Computed values

Task: estimate the r²SCAN result for a (100) surface slab of LaAu2ZnAl (ca. 8 Å thick).
Answer: density of states within about 0.2 eV of the Fermi level 0.742 states/eV per atom

Q: What does LDA give for a 2D sheet of Mo3VSe7Te in Cm (1-layer-thick film)?
A: The density of states within about 0.2 eV of the Fermi level is 0.530 states/eV per atom.

Q: What does r²SCAN give for the (11-20) surface plane of Ti2SnN in P6_3/mmc (7.8-Å-thick slab)?
A: The density of states within about 0.2 eV of the Fermi level is 0.552 states/eV per atom.

Task: estimate the EV93 result for Sc5BiTe4 in Immm.
Answer: density of states within about 0.2 eV of the Fermi level 0.697 states/eV per atom

Task: estimate the vdW-DF2 result for the (101) surface plane of Ir3Si in I4/mcm (6.6-Å-thick slab).
Answer: density of states within about 0.2 eV of the Fermi level 0.877 states/eV per atom

Task: estimate the PBEsol result for the (010) surface plane of ZrVS4 in Pc (18.1-Å-thick slab).
Answer: density of states within about 0.2 eV of the Fermi level 0.326 states/eV per atom, spin polarisation near the Fermi level 96.27 % and largest spin moment on one atom 1.202 μB

Task: estimate the HSE06 result for the (0001) surface plane of Pt3Te8 in R-3 (7.2-Å-thick slab).
Answer: density of states within about 0.2 eV of the Fermi level 0.319 states/eV per atom

Q: What does r²SCAN give for ScTe3 in Cmcm?
A: The density of states within about 0.2 eV of the Fermi level is 0.219 states/eV per atom.